DFT results

formula & space group & system & functional & remark & transverse sound velocity v_t of the polycrystalline aggregate [km s⁻¹] & elastic Debye temperature θ_D [K] \\
\hline
Ga4Al2As3P3 & P3m1 & - & r2SCAN & - & 3.490 & 414.2 \\
Cr2NiPt5 & I4/mmm & - & PBEsol & - & 2.676 & 370.1 \\
TiCoIrAl & P4_222 & constrained to the TiCoNiAl lattice & r2SCAN & - & 3.386 & 487.7 \\
Fe6Co2MnNi & I4mm & I4mm configuration, 71% heteroatomic pairs & PET-OMat-S (machine-learned potential) & - & 2.883 & 427.3 \\
MnHfSb2 & P-3m1 & - & HSE06 & - & 2.179 & 249.3 \\
BeCuGaSe3 & Cc & - & PET-OMat-S+D3(BJ) (machine-learned potential) & - & 2.537 & 311.4 \\
Mn2Co4AlSi & R-3m & - & PBEsol & - & 3.941 & 589.2 \\
ScMnGe & P-62m & - & PBEsol & - & 3.558 & 468.8 \\
MnGaAl & P4_2/mmc & - & r2SCAN & - & 3.538 & 460.6 \\
Sc2Ag2Cu2InSn & P-4m2 & - & PBEsol & doubtful & 2.093 & 270.8 \\
ZnWSe4 & Cc & - & PET-OMAD-S (machine-learned potential) & - & 1.475 & 174.2 \\
UZn2P2O10 & C2/m & - & r2SCAN & - & 2.745 & 391.2 \\
La2Co17 & R-3m & - & PBEsol & - & 2.861 & 409.9 \\
VNi6Ge6 & P6/mmm & - & PBEsol & - & 3.044 & 434.2 \\
InAl4As4Sb & I-4m2 & - & PBEsol & - & 2.813 & 318.5 \\
Li2CdSiS2Se2 & C2 & - & HSE06 & - & 2.336 & 276.6 \\
CuGaSTe & Cc & - & HSE06 & - & 2.438 & 284.8 \\
Zr2Ti2Si3GeTe4 & Pm & - & PET-MAD-S 1.6 (machine-learned potential) & doubtful: it relaxed to a cell whose proportions differ from the given one's by over 8% & 2.254 & 263.8 \\
Cu2CdGeS2Te2 & P1 & - & PET-OMat-S (machine-learned potential) & - & 1.974 & 226.2 \\
Fe3Ni4Si & I4/mmm & - & r2SCAN & - & 3.072 & 458.8 \\
ScSeTe & P-1 & - & r2SCAN & - & 2.165 & 240.0 \\
GaBN2 & P-4m2 & - & r2SCAN & - & 5.847 & 946.7 \\
Cr3AlN2 & P6_3/mmc & constrained to the Ti3AlN2 lattice & PBEsol & - & 3.235 & 466.1 \\
Fe5CoRh2 & P4_2/mmc & - & MACE-MPA-0 (machine-learned potential) & - & 3.112 & 443.8 \\
BaVO2H & P4/mmm & - & AM05 & - & 3.759 & 536.9 \\
Tl4HClBr2 & P2/m & - & PBEsol & - & 0.966 & 104.2 \\
PtSiGe & Imma & - & MACE-MPA-0 (machine-learned potential) & - & 1.825 & 236.4 \\
AgHg2InSe2S2 & Pc & - & PET-OMat-S (machine-learned potential) & - & 1.562 & 172.3 \\
Mo2FePt9 & P4/mmm & on the lattice of Cr2FePt9 & r2SCAN & - & 2.306 & 314.6 \\
Ga2Al4P3As3 & P3m1 & - & GAM & - & 3.650 & 427.4 \\
UAgGa & P6_3/mmc & - & PBEsol & - & 2.220 & 277.1 \\
HfTaMn2 & I4_1/amd & - & PET-OMat-S (machine-learned potential) & - & 2.323 & 314.5 \\